Calculated properties

Task: estimate the PET-MAD-S 1.6 (machine-learned potential) result for K₄MgCdSn₂ (space group No. 187).
Answer: lowest optical phonon at the zone centre (negative if imaginary) 36.81 cm⁻¹